DFT results

[r2SCAN] Sb4 Ta1 V4 (space group I4/m, #87): elastic constant (C16) = 14.2 GPa
[r2SCAN] Sr2CdTcO6 (space group P-1): formation energy = -2.21 eV per atom
[r2SCAN] Y2Rh5Ga2Bi (space group P4/mbm): states at Fermi level with spin-orbit coupling = 0.25 per eV per atom
[r2SCAN] SrCa3Rh (space group Pm-3m): interband ε2 (0.5 eV) = 27, interband ε2 (0.75 eV) = 25, interband ε2 (1 eV) = 25, interband ε2 (1.25 eV) = 18, interband ε2 (1.5 eV) = 15, interband ε2 (2 eV) = 9.2